First-principles data

When defect chalcopyrite CdGa2Se4 (I-4) is calculated with r2SCAN+rVV10, the formation energy from the elements is -0.73 eV per atom.
We ran DFT-r2SCAN on cubic double perovskite Ba₂YBiO₆ and found that its formation energy from the elements is -2.67 eV per atom.
In experiments on BaCl2·2H2O (P21/c), the formation enthalpy is -1461.7 kJ/mol for BaCl2(H2O)2 (298.15 K). When BaCl₂·2H₂O (P2₁/c, monoclinic) is calculated with DFT-r2SCAN, the formation energy from the elements is -1.69 eV per atom.
We ran DFT-r2SCAN on Sr₃Cu₂Fe₂O₅Se₂ (I4/mmm, tetragonal) and found that its formation energy from the elements is -1.93 eV per atom.
When AlGeO₃ (P-31m, trigonal) is calculated with DFT-r2SCAN, the formation energy from the elements is -2.46 eV per atom.
We ran DFT-r2SCAN on Cu₂Ti₃O₈ (C2/m, monoclinic) and found that its formation energy from the elements is -2.45 eV per atom.
When Cs2NaSmCl6 (Fm-3m) is calculated with r2SCAN+rVV10, the formation energy from the elements is -2.52 eV per atom.
Experimentally, Au2P3 (C2/m) has a formation enthalpy of -24.1 kcal/mol (single crystal, 298 K). We ran DFT-r2SCAN on Au₂P₃ (C2/m, monoclinic) and found that its formation energy from the elements is -0.17 eV per atom.